- In3GaS4Te2 [Cm]: LDA (remark: doubtful: it includes the strain energy of another functional's geometry) E<sub>form</sub> -0.51 eV per atom
- KTaF<sub>6</sub> (potassium hexafluorotantalate(V)) [R-3, #148]: PET-MAD-S 1.6+D3(BJ) (machine-learned potential) E<sub>form</sub> -3.50 eV per atom